## TiN [P63/mmc], +2% uniaxial strain along [11-20], other dimensions held
GFN1-xTB (tight binding) results
strain energy Es: 4.537 meV/atom
stress along the uniaxial loading direction (positive for tension): 7.046 GPa

## zinc-blende beryllium selenide, strained +4.5% in shear between [110] and [001]
PET-MAD-S 1.6 (machine-learned potential) results
strain energy Es: 7.918 meV/atom
τ: 3.229 GPa

## ScPb2NbO6 [Amm2], biaxial ε∥ = +2%, (001) plane
LAK results
strain energy Es: 8.041 meV/atom
average of the two in-plane principal stresses (tension taken as positive): 4.587 GPa

## 2H-CuAlO2 [P63/mmc], +1% biaxial strain in the (0001) plane
CHGNet 0.3.0 (machine-learned potential) results
strain energy Es: 1.612 meV/atom
average of the two in-plane principal stresses (tension taken as positive): 2.411 GPa